Computed values

| formula | system | functional | remark | ionisation energy [eV] |
|---|---|---|---|---|
| WSSe | sheet, +0.75% uniaxial strain along a shortest lattice vector | r²SCAN | doubtful | 5.26 |
| PtTe2 | sheet | PBEsol | - | 4.76 |